First-principles data

compound	space group	method	density of states within about 0.4 eV of the Fermi energy [states/eV per atom]	spin polarization near the Fermi level [%]	maximum local spin moment [μB]
MnNi14Sn	P4/mmm	r2SCAN+rVV10	1.000	-63.86	3.719